Computed values

Fe2Ni2O [Cmmm] by PBEsol -> cell parameter a 6.170 Å, b 6.599 Å, length of lattice vector c 2.595 Å, crystallographic density Dx 7.703 g/cm3, average nearest-neighbour interatomic distance 1.966 Å, shortest Ni–neighbor distance in the first coordination shell 1.913 Å
MgZnSe2 [P63mc], at 8 GPa by LDA -> volume change -10.08 %
HfMoS4 [P-6m2, #187] by PBE+D3(BJ) -> GH 26.38 GPa, Young's modulus (Voigt–Reuss–Hill average) 67.88 GPa, stiffness matrix element C11 171.8 GPa, stiffness matrix element C12 68.66 GPa, stiffness matrix element C13 9.10 GPa, stiffness matrix element C33 56.37 GPa
Li3Mn4CoO8 [C2/m] by PBE+U -> largest single-site spin moment (m_max) 4.410 μB
AgInI4 [R-3m] by PBE+D3(BJ) -> crystallographic density Dx 6.044 g/cm3, average nearest-neighbour interatomic distance 3.013 Å, cell parameter a 4.218 Å, length of lattice vector c 78.14 Å, Ag-site bond length averaged over the 6 nearest neighbours 2.951 Å
C4Ge3PbSi6 [R3m, #160] by PBE -> E_f 0.18 eV/atom
wurtzite ZnSe [P63mc] by PBEsol -> B0 65 GPa [observed: ZnSe (F-43m): bulk modulus = 64.57 GPa]
ordered CdTe0.5Se0.5 [P-4m2, #115], -1.5% biaxial strain in the (001) plane by HSE06 -> theoretical direct gap Eg,dir 1.239 eV